DFT results

DFT (r2SCAN) gives O vacancy with 2 added H atoms near the amorphous ZrO2/amorphous Al2O3 interface (0.1 Å into the amorphous Al2O3 from interface 1) (remark: one site in one model; the passivant doesn't stay bonded at the defect; the defect moves or rebonds away from this site; its depth differs with its charge; the same calculation in HSE06 missed its lab check) a transition level above valence band of amorphous ZrO2 (+4/0) of 2.67 eV.